Simulation summary

Task: estimate the r2SCAN+SOC result for a Si$_{\mathrm{Al}}$ center in AlCu$_{3}$Y$_{2}$Zn$_{4}$ (space group P$\bar{4}$m2) (1 out of 4).
Answer: D(E) averaged from about 0.4 eV below to about 0.4 eV above E$_{F}$ 0.490 states/eV per atom

Task: estimate the DFT (r2SCAN) result for Ba$_{2}$BiO$_{6}$Sc (space group R$\bar{3}$) (remark: doubtful).
Answer: conduction-band effective mass 0.54 m_e

Task: estimate the DFT-PBEsol result for GaNiZr$_{4}$ (space group P4/mcc).
Answer: volume per atom 18.8 Å3/atom

Task: estimate the DFT-PBEsol result for the (001) surface of ScTaO4 (space group P21) (15.4 Å film).
Answer: surface energy 1.77 J/m^2

Task: estimate the DFT (r2SCAN) result for the (11$\bar{2}$0) surface plane of Co$_{3}$Ni$_{3}$Pd$_{2}$ (space group R3m) (6.4 Å thick layer).
Answer: work function Φ 4.46 eV

Q: What does DFT (r2SCAN) give for an Ag$_{\mathrm{Cd}}$ center (site 2 of 3) in Cd$_{7}$MgS$_{8}$ (space group P3m1) (1 out of 14)?
A: The a-axis lattice constant is 8.257 Å, the c is 6.761 Å, the mean distance between the dopant and its 4 nearest neighbours is 2.518 Å and the change in average atomic volume is -0.566 %.

Q: What does hybrid DFT (HSE06) give for a 2D sheet of I$_{2}$Zr?
A: The electron affinity is 3.54 eV.

Task: estimate the HISS+SOC result for a thin film exposing the (100) face of HgS$_{2}$Zn (thickness ≈ 10 Å, indices referred to the ordered cell, Te substituted for the outermost S).
Answer: valence band maximum below the vacuum level 6.19 eV

Q: What does DFT-PBEsol give for the (10$\bar{1}$1) surface plane of Cu$_{2}$PdSn$_{4}$ (space group R$\bar{3}$m) (11.0 Å thick layer)?
A: The D(E) averaged from about 0.2 eV below to about 0.2 eV above E$_{F}$ is 0.422 states/eV per atom.

Q: What does MACE-MPA-0 (machine-learned potential) give for FeIn$_{4}$Ir$_{5}$ (space group P4/mmm)?
A: The softest optical mode frequency at q = 0 (negative if unstable) is 38.78 cm-1.

Q: What does DFT-PBEsol give for a neutral V$_{\mathrm{S}}$ center (site 4 of 5) in Cd$_{3}$Mg$_{2}$S$_{5}$ (space group R3m) (30-site supercell)?
A: The calculated largest eigenvalue gap in the neighborhood of the Fermi level is 1.612 eV and the calculated E$_{gap}$ (HOMO-LUMO) is 1.612 eV.

Task: estimate the r2SCAN+D3(BJ)-ATM result for an As$_{\mathrm{Te}}$ center (site 2 of 3) in HfSeTe$_{3}$Zr (space group Cm) (1 out of 18).
Answer: D(E) averaged from about 0.4 eV below to about 0.4 eV above E$_{F}$ 0.171 states/eV per atom

Q: What does MVS give for a Hf$_{\mathrm{Mo}}$ center in A15 IrMo$_{3}$ (dopant: Hf, 16.7%)?
A: The D(E) averaged from about 0.4 eV below to about 0.4 eV above E$_{F}$ is 0.963 states/eV per atom.

Q: What does DFT (r2SCAN) give for a Ru$_{\mathrm{Ag}}$ center (site 1 of 2) in 4H-Ag (1 out of 36) (remark: doubtful)?
A: The net μ$_{spin}$ per cell is 1.839 Bohr magnetons and the maximum spin magnetic moment on a single atom is 1.740 Bohr magnetons.

Task: estimate the optB88-vdW result for Al substituting for Ga in Mg14InGa (space group P4/mmm) (1 in 4) (remark: doubtful: it includes the strain energy of another functional's geometry).
Answer: substitutional energy 0.24 eV

Task: estimate the PBEsol+D3(BJ) result for a neutral V$_{\mathrm{Cd}}$ center in CdO$_{2}$Zn (space group I$\bar{4}$2d) (32-site supercell).
Answer: net μ$_{spin}$ per cell 1.906 Bohr magnetons and maximum spin magnetic moment on a single atom 0.372 Bohr magnetons

Q: What does r2SCAN+rVV10 give for Mo$_{4}$SSe$_{3}$Te$_{4}$ (space group P1)?
A: The a-axis lattice constant is 3.402 Å, the lattice constant b is 5.880 Å and the c is 14.08 Å.

Task: estimate the DFT-PBEsol result for AlB$_{2}$BaGaO$_{7}$ (space group R3).
Answer: strong-absorption onset (α = 10 μm⁻¹) 6.116 eV, reflectivity R(λ = 589 nm) 6.340 %, index of refraction at 589 nm 1.673, absorption index k at 589 nm 0.000, index of refraction at 193 nm 2.003 and absorption index k at 193 nm 0.333

Q: What does PET-MAD-S 1.6+D3(BJ) (machine-learned potential) give for a Cl$_{\mathrm{Te}}$ center (next to 1 Cd, 2 Hg and 1 Mg) in Cd$_{2}$HgMgTe$_{4}$ (space group Pm) (1 out of 16)?
A: The substitutional energy is -0.74 eV.

Task: estimate the DFT (LDA) result for the (110) surface plane of CrW (space group Pm$\bar{3}$m) (10.6 Å thick layer).
Answer: D(E) averaged from about 0.2 eV below to about 0.2 eV above E$_{F}$ 0.936 states/eV per atom

Task: estimate the DFT (r2SCAN) result for Sn substituting for Se in Ag3NO3Se (space group R3c) (1 in 4).
Answer: maximum spin magnetic moment on a single atom 0.262 Bohr magnetons

Task: estimate the DFT (r2SCAN) result for a neutral H$_{\mathrm{i}}$ center in CdS$_{7}$Zn$_{6}$ (space group R3m) (42-site supercell) (remark: doubtful: the moment doesn't fit the electron count, so bands are partly filled on this k-mesh).
Answer: net μ$_{spin}$ per cell 0.875 Bohr magnetons and maximum spin magnetic moment on a single atom 0.162 Bohr magnetons

Task: estimate the optPBE-vdW result for the (010) surface plane of PdPtSe$_{2}$Te$_{2}$ (space group Pc) (19.6 Å thick layer) (remark: doubtful: it includes the strain energy of another functional's geometry).
Answer: surface energy 0.36 J/m^2

Task: estimate the DFT (LDA) result for a neutral Ga$_{\mathrm{In}}$ center in GaIn$_{3}$Mg$_{2}$O$_{8}$ (space group R$\bar{3}$m) (56-site supercell).
Answer: calculated largest eigenvalue gap in the neighborhood of the Fermi level 1.849 eV and calculated E$_{gap}$ (HOMO-LUMO) 1.849 eV